Task: estimate the MACE-MPA-0 (machine-learned potential) result for a neutral S-on-Se antisite in AlPS2Se2 (P222) (24-atom cell, from the pure elements) (remark: doubtful: it includes the strain energy of another functional's geometry).
Answer: defect formation energy -0.37 eV

Task: estimate the GGA-PBEsol result for CaMgCu (P21/c).
Answer: density of states within about 0.4 eV of the Fermi level 0.566 states/eV per atom, shear modulus (Hill average) 18.61 GPa, Young's modulus (Hill average) 48.73 GPa, Poisson's ratio (Hill average) 0.309, longitudinal speed of sound in a polycrystal 4.620 km/s and transverse speed of sound in a polycrystal 2.427 km/s

Task: estimate the WC result for the (11-20) surface of Ga5N2PAs2 (R3m) (3.6 Å film).
Answer: electron affinity 3.50 eV

Task: estimate the optB88-vdW result for a neutral Mo-on-Sn antisite (MoSn) (9-fold site) in MoSn5 (I4/mcm, No. 140) (24-atom host supercell).
Answer: density of states within about 0.4 eV of the Fermi level 0.488 states/eV per atom

Task: estimate the r²SCAN result for the (010) surface plane of Cu2InSeS2 (Cc, No. 9) (thickness t = 5.8 Å).
Answer: mean distance to the nearest neighbour 2.285 Å, distance between the film's outermost nuclei 4.173 Å and shortest distance between two atoms 2.227 Å

Task: estimate the PET-MAD-S 1.6 (machine-learned potential) result for ordered In0.8Al0.1Ga0.1P0.6Sb0.4 (C2, No. 5).
Answer: shear modulus (Hill average) 27.27 GPa, Young's modulus (Hill average) 70.47 GPa, highest zone-centre vibration of the computed cell 351.0 cm⁻¹, energy of mixing from In4GaP3Sb2 and In4AlP3Sb2 in the Imm2 structure 0.340 meV/atom, Poisson's ratio (Hill average) 0.292 and Vickers hardness (empirical estimate) 4.117 GPa

Q: What does r²SCAN give for the (001) surface of ScTi5Co6 (Immm) (6.3 Å film) (remark: doubtful)?
A: The density of states within about 0.2 eV of the Fermi level is 0.819 states/eV per atom, the spin polarisation near the Fermi level is -8.35 % and the largest spin moment on one atom is 1.367 μB.

Q: What does N12-SX give for Sc2FeAl4Ge2 (I4/mmm, No. 139)?
A: The computed band gap is 0.00 eV.

Q: What does r²SCAN give for a two-dimensional crystal of NiBi2F8?
A: The largest spin moment on one atom is 1.751 μB.

Q: What does r²SCAN give for the (100) surface plane of LaFe2AlO6 (Imm2, No. 44) (thickness t = 5.6 Å)?
A: The electron affinity is 4.18 eV.

Q: What does DD-r²SCANH give for Be3HgTeS3 (R3m, No. 160)?
A: The computed band gap is 2.16 eV.

Task: estimate the SCAN+rVV10 result for BaV2F6 (P-31m, No. 162) (remark: not the ground state).
Answer: largest spin moment on one atom 2.696 μB